DFT results

Crystal	Symmetry	System	Theory	Result
hafnium silicon telluride	No. 63	-	GGA-PBE	heat of formation -0.71 eV per atom
BaSiN2	No. 64	-	r²SCAN+rVV10	net spin moment 0.00 μB/atom
Sb2Te5O16F8	No. 1	-	HSE06+D3	heat of formation -1.33 eV per atom
Cu4CsSe3	No. 123	-	r²SCAN	mass per unit volume 6.14 g/cc; E_hull (compound itself excluded from the hull) 20 meV atom⁻¹; cohesive energy 3.44 eV per atom; N(EF) 0.45 per eV per atom
Nb8P8HS8	No. 65	non-spin-polarized	r²SCAN	mean atomic volume 16.2 Å³ per atom
Zn3Th2Sb3N2	No. 44	-	r²SCAN	heat of formation -0.91 eV per atom
Zn3Cs2S4	No. 72	temperature: 1200	PET-MAD	mean linear thermal expansion coefficient from 300 to 1200 K by molecular dynamics with a universal interatomic potential 26.6 ×10⁻⁶ K⁻¹
NeAs4XeO6	No. 8	-	HSE06	calculated VBM–CBM gap 5.53 eV